Computed values

Formula	Symmetry	Case	Method	Result
Nb2Ta2CN3	P3m1, #156	cell parameters taken from Nb2Mo2CN3	PBEsol+DMFT	largest long-lived d-shell local moment in the paramagnetic state 0.105 μB; largest instantaneous d-electron local moment 1.640 μB; quasiparticle mass renormalization 1.055
Hf3TaPd2	P4mm, #99	-	PBEsol+DMFT	largest long-lived d-shell local moment in the paramagnetic state 0.021 μB; largest instantaneous d-electron local moment 0.818 μB; quasiparticle mass renormalization 1.007
Ca2Rh3Zn	R-3m	-	PBEsol+DMFT	largest long-lived d-shell local moment in the paramagnetic state 0.111 μB; largest instantaneous d-electron local moment 1.086 μB; quasiparticle mass renormalization 1.208
ScAlRu2	Fm-3m	-	PBEsol+DMFT	largest long-lived d-shell local moment in the paramagnetic state 0.130 μB; largest instantaneous d-electron local moment 1.440 μB; quasiparticle mass renormalization 1.162
half-Heusler NbIrGe	F-43m	-	PBEsol+DMFT	largest long-lived d-shell local moment in the paramagnetic state 0.000 μB; largest instantaneous d-electron local moment 1.681 μB
RbVBr6	C2/m, #12	-	PBEsol+DMFT	largest long-lived d-shell local moment in the paramagnetic state 0.160 μB; largest instantaneous d-electron local moment 1.667 μB
TaWMo2N4	P-3m1, #164	at 6 GPa	PBEsol+DMFT	largest long-lived d-shell local moment in the paramagnetic state 0.075 μB; largest instantaneous d-electron local moment 1.673 μB; quasiparticle mass renormalization 1.048
Ni5SnSb	P4/mmm, #123	-	PBEsol+DMFT	largest long-lived d-shell local moment in the paramagnetic state 0.069 μB; largest instantaneous d-electron local moment 0.982 μB; quasiparticle mass renormalization 1.389